Computed values

RPBE on rescaled r2SCAN geometries predicts that a freestanding (101) thin film (t = 1.12 nm) of copper dialuminide (I4/mcm) (18 atomic layers, Al termination top and bottom, bulk-truncated d12(Al–Cu) = 0.34 Å, ordered H adatoms (4.3 nm⁻²) on the top face only) has a N(EF) per atom of the conductor of 0.367 states/(eV atom).

r2SCAN+rVV10 predicts that a vacuum-separated Hf0.5Zr0.5O2 (001) slab containing 6 cation planes and constructed from the antipolar orthorhombic structure (space group Pbca) (indexed on a 10.0 × 5.2 × 5.1 Å cell, Hf and Zr in alternate planes, bare, doped with 1 Ti for Hf per 53 Å² cell, dopants in the middle layers) (remark: not checked against measurements) has an E_sol (from rutile TiO2, releasing m-HfO2) of 0.469 eV per Ti and an absolute difference in vacuum-level step between the doped and undoped films of 0.01 eV.

r2SCAN+rVV10 on rescaled r2SCAN geometries gives the bound Br–vacancy pair, with the vacancy on the Rh site, in rhodium silicide (Pnma) (remark: not checked against measurements; the lowest interstitial has a host atom off its site, which may take a high barrier to reach; the small cell strains the interstitial, raising its energy) a log10 of the vacancy concentration per host atom required to trap 50% of the Br at 100 °C of -46.7, a log10 of the vacancy concentration per host atom required to trap 50% of the Br at 400 °C of -25.8 and a log10 of the vacancy concentration per host atom required to trap 50% of the Br at 800 °C of -16.0.

PBEsol on rescaled r2SCAN geometries gives a freestanding (110) thin film (t = 1.21 nm) of metallic rhodium (Fm-3m) (thickness: 9 atomic layers, top-side adsorbate: ordered F at 9.8 atoms/nm², temperature: 300 K, transport direction: [001]) (remark: not checked against measurements; functionals differ widely on its moments) a Sharvin conductance per unit width with EF shifted by -0.2 eV of 16.7 G₀/nm, a Sharvin conductance per unit width with EF shifted by -0.1 eV of 17.6 G₀/nm, a Sharvin conductance per unit width with EF shifted by +0.1 eV of 16.2 G₀/nm and a Sharvin conductance per unit width with EF shifted by +0.2 eV of 19.0 G₀/nm.

RPBE on r2SCAN geometries gives the point defect Rh(i) in dimolybdenum carbide (Pbcn) (remark: not checked against measurements) a Rh defect formation energy (reference: elemental bulk Rh) of 4.86 eV.

r²SCAN predicts that interstitially incorporated Pt in amorphous HfO2 (charge state +3, averaged over the lowest-energy site in each cell) (remark: a learned potential made the glass) has a Pt Bader charge of 1.08 e and a total spin moment M_tot of 1 μB.

r²SCAN predicts that the 13 O atoms (those within 4 Å of the defect) at an O vacancy (charge 0; the missing O was bonded to 3 In and 1 Zn; nearest metals In at 1.8 Å, Zn at 2.1 Å, In at 2.3 Å, In at 2.3 Å and Ga at 3.3 Å) in amorphous indium gallium zinc oxide with an atomic ratio of In:Ga:Zn = 2:1:1 (remark: not checked against measurements; a learned potential made the glass) has a site-averaged initial-state O 1s CLBE shift relative to the same sites without the defect of 0.23 eV.

HSE06 at r2SCAN's lattice predicts that Ge on Y's site next to interstitial O in cubic Y2O3 (Ia-3) (charge +2, C1 symmetry, local vibrational mode: the only one found about its light atoms, mainly a stretch of O-O) (remark: its lab check passed, but had no case like this) has a harmonic vibrational wavenumber of 978 1/cm.

HSE gives V_Si near the SiO2/Si0.75Ge0.25(110) interface (Si0.75Ge0.25 pseudomorphic to Si) (6.5 angstroms inside the Si0.75Ge0.25 from interface 2, at a site with 2 Ge and 2 Si bonds) (remark: one site in one model; this method missed its lab check) a Fermi contact coupling of 29Si at the atom carrying the most spin, charge state +1 of -246.0 MHz.

harmonic transition-state theory on rev-vdW-DF2 predicts that the reaction Ru(chd)(CO)3* → Ru(chd)(CO)2* + CO* on Ru(10-15) precovered with 5.9 CO per nm² (1.69 nm² cell, chd: 1,3-cyclohexadiene) (remark: this method missed its lab check on clean surfaces' barriers; may be too fast, as any rise to the separated fragments isn't counted) has a log10 of the rate constant of the forward reaction in s⁻¹ at 200 °C of 11.8, a log10 of the rate constant of the forward reaction in s⁻¹ at 300 °C of 12.0 and a log10 of the rate constant of the forward reaction in s⁻¹ at 400 °C of 12.2.

r2SCAN with HSE06 band edges predicts that the point defect Si(i) in ordered In0.5Al0.5P (P-4m2) (remark: a lower state may be missing; the guest may have taken a host atom's site; a charge may not be stable) has a maximum stable charge state, q_max of 4 e.

r²SCAN predicts that an O atom (bonded to 1 In, 1 Ga and 1 Zn at 1.85 to 2.05 Å) in amorphous indium gallium zinc oxide with an atomic ratio of In:Ga:Zn = 1:3:6 (non-defective cell, melt-quench realization 6) (remark: such values missed their lab check; a learned potential made the glass) has a ¹⁷O quadrupole coupling C_Q (eQV_zz/h) of 5.23 MHz and an electric field gradient asymmetry parameter of 0.66.

RPBE at r2SCAN's lattice predicts that the (Li(i)–Au(Si)) defect complex in silicon-I (charge -2, C3v symmetry, atom: the defect's Li, with 1 Au and 9 Si as neighbours) has a highest local vibrational mode (LVM) frequency with only this atom allowed to move (64-site supercell, single-k-point sampling) of 463 1/cm.

RPBE//r2SCAN+rVV10 gives the reaction N-H* + Si2Cl6 → N-Si(SiCl3)Cl2* + HCl (first ligand exchange; SiCl3 = trichlorosilyl) on (10-10) surface of AlN with one NH2 group on each outermost aluminum atom and one hydrogen atom on each outermost nitrogen atom (0.93 nm² supercell) (remark: r2SCAN+rVV10 missed its lab check on barriers; the saddle may be that of another motion) an Ea (largest rise from a local minimum to a saddle point) of 0.34 eV, a ΔETS (vs. separated reactants) of 0.95 eV, a reverse Ea, largest rise from a local minimum to a saddle along the reverse path of 1.02 eV and an overall activation energy (maximum energy increase from any state to any later state, including desorption) of 0.95 eV.

rev-vdW-DF2 gives a 6-atom Ni cluster on β-Si3N4(10-10) with 4.5 NH2 and 4.5 NH per nm² (lowest form found, unreacted with the surface) (remark: the same calculation in r2SCAN+rVV10 missed its lab check; an atom lies within the surface; the program warned about an electronic state) a per-atom atomization energy of the supported cluster, to free atoms and the bare surface of 3.14 eV.

r2SCAN on HSE06 geometries predicts that the point defect Ti(Hf) in hafnium orthosilicate (I4_1/amd) (charge +1, spin 1/2, about C1 symmetry, nucleus: Ti with 7 O at 1.93 to 2.23 Å, part of the defect, 2.82 Å from the atom with the most spin) (remark: not checked against measurements) has a ⁴⁷Ti quadrupolar coupling constant of 32.1 MHz.

r²SCAN gives dissolved Pd in TaN (P-6m2) (rich limits set by the pure elements or spontaneous vacancies, ignoring other compounds) (remark: this method missed its lab check; this route is in doubt) an equilibrium activation energy Q for diffusion via N vacancies in the Ta-rich limit, measured from its lowest-energy site of 9.13 eV and a Q (V_N mechanism, equilibrium, N-rich, from the most stable site) of 17.09 eV.

HSE gives the (H(i)–Y(Hf)) defect complex in o-hafnium dioxide (Pca2_1) (charge +1, spin 1/2, about C1 symmetry, nucleus: H with 1 O at 0.97 Å, 2 Hf at 2.42 Å and 1 Y at 2.75 Å, part of the defect, 2.98 Å from the atom with the most spin) (remark: the electron may be partly the host's own) a ¹H principal hyperfine coupling constant (smallest in magnitude) of -1.44 MHz, a median-magnitude eigenvalue of A(¹H) of -3.37 MHz and a largest-magnitude principal value of the ¹H hyperfine tensor of 4.60 MHz.

GGA-PBEsol gives wurtzite GaN with In on 16.7% of the cation sites ((0001) film at 0% biaxial strain, one quasi-random Ga40In8N48 cell, uniform polarization reversal through the layered hexagonal structure) (remark: not checked against measurements) a barrier height for polarization switching of 527.1 meV per formula unit, a total energy change on polarization reversal with the dopant configuration frozen of 0.1 meV per formula unit and a Psp (half the switching charge along c) of 128.6 μC/cm2.

RPBE//r2SCAN+rVV10 predicts that the etch step (*O)2SiF2 + ClF3(g) → (*O)SiF3 + *OClF2 (ClF3 breaking the Si-O back bond) on α-quartz SiO2(0001) surface with 9.7 geminal OH groups per nm² (1.44 nm² surface cell) (remark: not checked against measurements) has a binding energy of the reactant to the surface (negative if bound) of -0.12 eV and a ΔE (separated reactants → product) of 1.61 eV.

TASK predicts that a near-interface V_Ga for SiO2 on polar-face Al0.25Ga0.75N (d = 1.2 Å from interface 2 into Al0.25Ga0.75N, (000-1) N-face of Al0.25Ga0.75N abutting SiO2, NN: 4 N) (remark: one site in one model; includes a wider rearrangement of the stack; not converged with the cell's size; the same calculation in HSE06 missed its lab check) has a disproportionation energy U_eff for 2 D^q → D^(q+1) + D^(q−1), q = +1 of -0.35 eV.

RPBE ΔSCF on r2SCAN+rVV10 geometries predicts that a Si atom (bonded to N and 3 C) of intact adsorbed trimethyl(pyrrolidino)silane on bare Cu(111) slab (0.67 nm⁻² coverage) (remark: not checked against measurements) has a core-level Si 2p3/2 binding-energy shift (relative to Si bonded to N and 3 C in gaseous SiMe3(NC4H8), after adding the adsorbate-free surface's work function) of -0.20 eV.

HSE gives a Si dangling bond back-bonded to three Si atoms near the HfSiO4/Si(001) interface (0.6 Å into the Si from interface 1, the upper (001) face of Si against HfSiO4, total charge +1, reaction: Si-H + H in a bond of the channel → bare Si + H2) (remark: one path at one site in one model; the H2 is bound to the site; this method missed its lab check) a TS energy vs. isolated DB⁰ + H2(g) + h⁺ at the Si VBM of 0.34 eV and a product-state energy referenced to the neutral dangling bond alone, gaseous H2 and a hole at the valence band edge of Si of -0.16 eV.

GGA-PBEsol gives barium-doped HfO2, monoclinic P21/c polymorph, 6.25% cation-site substitution, 3.12% of O sites vacant as compensation (lattice-matched to the polar phase's (001) plane under +2% biaxial strain, own minimum-energy orientation, cation disorder from a single Hf30Ba2O62 SQS) (remark: not checked against measurements; the monoclinic phase is strongly distorted) an energy relative to the polar orthorhombic Pca2_1 film of -42.1 meV per formula unit.